Simulation summary

Zr on Mo's site beside an adatom of H in free-standing monolayer 2H-MoTe2 by r²SCAN+rVV10 (remark: the same atoms are lower as another defect; not checked against measurements) => binding energy (neutral pair from neutral constituents, > 0 is attractive) 1.17 eV